Computed values

At the r²SCAN+DMFT at 600 K with a fixed double counting, paramagnetic, from the conductivity under 0.5 eV level, ZrNi5 in P6/mmm, no. 191 (double counting: fixed, kelvin: 600, wavelength: 633) shows a ħω_p (DMFT, σ(ω) integrated from 0 to 0.5 eV) of 4.83 eV. According to r²SCAN, Fe3PdN in Pm-3m, no. 221 has a bulk modulus B of 206 GPa.